r2SCAN+rVV10 run on amorphous C95H5 (2.745 g/cm3) (remark: a learned potential made the glass) finished: Young's modulus (Y) = 478 GPa, mean number of nearest neighbours = 3.36, average bond length d_avg = 1.480 Å, formation energy = 0.580 eV/atom, mean normal stress (positive in compression) = 6.5 GPa
r2SCAN+rVV10 run on amorphous C60B18N17H5 (2.364 g/cm3) (remark: a learned potential made the glass) finished: Young's modulus (Y) = 256 GPa, mean number of nearest neighbours = 3.14, average bond length d_avg = 1.463 Å, formation energy = 0.120 eV/atom, mean normal stress (positive in compression) = 3.5 GPa
r2SCAN+rVV10 run on amorphous B35C30N18Si17 (3.053 g/cm3) (remark: a learned potential made the glass) finished: Young's modulus (Y) = 376 GPa, average bond length d_avg = 1.683 Å, formation energy = -0.109 eV/atom, mean normal stress (positive in compression) = 12 GPa
r2SCAN+rVV10 run on amorphous H35Si35C30 (2.378 g/cm3) (remark: a learned potential made the glass) finished: Young's modulus (Y) = 171 GPa, average bond length d_avg = 1.897 Å, formation energy = 0.0498 eV/atom, mean normal stress (positive in compression) = 1.6 GPa
r2SCAN+rVV10 run on amorphous C64B20N16 (2.689 g/cm3) (remark: a learned potential made the glass) finished: Young's modulus (Y) = 379 GPa, mean number of nearest neighbours = 3.25, average bond length d_avg = 1.472 Å, formation energy = 0.165 eV/atom, mean normal stress (positive in compression) = 11 GPa
r2SCAN+rVV10 run on amorphous Si65N35 at 2.804 g/cm³ (remark: a learned potential made the glass) finished: Young's modulus (Y) = 184 GPa, mean number of nearest neighbours = 3.67, average bond length d_avg = 2.004 Å, formation energy = -0.479 eV/atom, mean normal stress (positive in compression) = 2.1 GPa
r2SCAN+rVV10 run on amorphous Si43C32N25 (2.767 g/cm3) (remark: a learned potential made the glass) finished: Young's modulus (Y) = 245 GPa, mean number of nearest neighbours = 3.58, average bond length d_avg = 1.821 Å, formation energy = -0.240 eV/atom, mean normal stress (positive in compression) = -5.5 GPa
r2SCAN+rVV10 run on amorphous H40C35Si25 at 2.067 g/cm³ (remark: a learned potential made the glass) finished: Young's modulus (Y) = 126 GPa, average bond length d_avg = 1.879 Å, formation energy = -0.0436 eV/atom, mean normal stress (positive in compression) = -0.28 GPa
r2SCAN+rVV10 run on amorphous C53Si32N15 (2.921 g/cm3) (remark: a learned potential made the glass) finished: Young's modulus (Y) = 320 GPa, mean number of nearest neighbours = 3.62, average bond length d_avg = 1.746 Å, formation energy = 0.0655 eV/atom, mean normal stress (positive in compression) = -0.62 GPa
r2SCAN+rVV10 run on amorphous Si36C27H27O10 (2.453 g/cm3) (remark: a learned potential made the glass) finished: Young's modulus (Y) = 167 GPa, average bond length d_avg = 1.857 Å, formation energy = -0.408 eV/atom, mean normal stress (positive in compression) = -0.78 GPa
r2SCAN+rVV10 run on amorphous B61C31N8 (1.539 g/cm3) (remark: a learned potential made the glass) finished: Young's modulus (Y) = 126 GPa, mean number of nearest neighbours = 3.79, average bond length d_avg = 1.628 Å, formation energy = 0.260 eV/atom, mean normal stress (positive in compression) = -3.1 GPa
r2SCAN+rVV10 run on amorphous H37C28Si20N15 (2.577 g/cm3) (remark: a learned potential made the glass) finished: Young's modulus (Y) = 213 GPa, mean number of nearest neighbours = 3.72, average bond length d_avg = 1.732 Å, formation energy = -0.239 eV/atom, mean normal stress (positive in compression) = 12 GPa